{"compound": "alpha-Al2O3", "space_group": "R-3c, No. 167", "system": "iridium interstitial, charge +2, spin 1/2, about Ci symmetry, nucleus: Al with 6 O at 1.78 to 2.15 Å, 2.29 Å from the atom with the most spin, mean of 2 alike", "method": "r2SCAN on HSE06 geometries", "e²qQ/h of ²⁷Al [MHz]": -4.62, "spin-up minus spin-down electron count in the atom's Voronoi cell [electrons]": -0.003}
{"compound": "interstitial O in amorphous In-Ga-Zn oxide (In:Ga:Zn = 4:1:1)", "system": "at a site where it rests at charge 0 as a peroxide ion, with O bonded to In at 2.15 Å, In at 2.37 Å, and O bonded to In at 2.15 Å, In at 2.28 Å, In at 2.38 Å, Fermi level at the conduction band minimum, against ½O2", "method": "HSE06", "remark": "a learned potential made the glass; not checked against measurements, and a related check on crystals missed; a single hole may be bound too weakly; one site in one model; includes a lasting rearrangement of the glass", "E^f (q = -1) [eV]": 0.31}